Simulation summary

| Crystal | Space group | Case | Functional | Electron affinity [eV] |
|---|---|---|---|---|
| SiGeO4 | Cmmm, #65 | (010) facet, 12.3-Å-thick slab | r2SCAN+rVV10 | 5.27 |
| Rb2AgRhCl6 | - | (10-10) film, about 12 Å thick (on the ordered crystal's own axes), with K for the outermost Rb | GGA-PBEsol | 3.65 |
| Rb4KI5 | I4/mmm, #139 | (001) facet, 18.1-Å-thick slab | HSE | 1.45 |
| KBaSb | P63/mmc, #194 | (11-20) facet, 8.9-Å-thick slab | MS2 | 2.39 |
| W2Mo3S10 | Cm, #8 | 2D slab, 1 ML | r2SCAN+rVV10 | 4.27 |
| GeSiS3 | P21/c, #14 | 2D slab, 1 ML | r2SCAN+rVV10 | 3.31 |
| TlCdInBr6 | - | (11-20) thin film, ca. 10 Å thick, outermost bromine exchanged for chlorine | r²SCAN | 4.00 |
| wurtzite lithium bromide | - | (10-10) facet, 7.2-Å-thick slab | r2SCAN+rVV10 | 1.71 |
| TlSbTeO6 | P312 | (11-20) surface, 10.6 Å film | GGA-PBEsol | 5.16 |
| Sc4GeTe4 | C2/m | (110) surface, 7.6 Å film | HSE | 3.90 |
| hafnium diselenide (HfSe2) | - | tellurium atom occupying a selenium lattice site (Te_Se) in a sheet, substitution level 1/32 | HISS | 4.80 |
| tellurium dioxide (TeO2) | Fdd2, #43 | (010) facet, 10.6-Å-thick slab | r²SCAN | 2.55 |
| SrAu2SiSe4 | I222, #23 | (010) facet, 19.3-Å-thick slab | HISS | 3.74 |
| Ga5PSb4 | Imm2, #44 | (100) facet, 8.5-Å-thick slab | HSE | 3.72 |
| BeCdSe2 | Pmc21, #26 | (010) facet, 13.9-Å-thick slab | PBEsol+D3(BJ) | 3.76 |
| CsScCdBr6 | P312, #149 | (11-20) facet, 14.0-Å-thick slab | GGA-PBEsol | 4.05 |